DFT results

r2SCAN meta-GGA predicts that an O atom (bonded to 2 In, 1 Ga and 1 Zn; 2.80 Å from the defect) at interstitial H (charge -1; as H on metal; nearest metals In at 1.9 Å, In at 1.9 Å, Ga at 2.8 Å, Ga at 2.8 Å and Zn at 3.2 Å) in amorphous form of InGaZnO4 (remark: such values missed their lab check; a learned potential made the glass; usually not the lowest form at this charge; includes a lasting rearrangement of the glass) has a quadrupole coupling C_Q of ¹⁷O of -2.27 MHz and a field-gradient asymmetry η of 0.40.